Computed values

compound; symmetry; method; result
trigonal Mg2CdZn3O6; P31m; PBE; "ρ 4.851 g cm⁻³; mean nearest-neighbor separation 2.004 Å; length of lattice vector a 5.806 Å; c-axis length 5.315 Å; mean Cd–neighbor distance (4 nearest neighbors) 2.215 Å; mean Mg–neighbor distance (4 nearest neighbors) 1.973 Å"
trigonal GeBiSb3Te7; P3m1; rev-vdW-DF2; bulk elastic modulus 36 GPa